Simulation summary

ZnCo4Se8 (zinc cobalt selenide) (F-43m) was studied in r²SCAN, where its states at the Fermi level equals 0.69 per eV per atom. Within r²SCAN+rVV10, Ba2IrPtN (P4/mmm) is found to have a states at the Fermi level of 0.20 per eV per atom.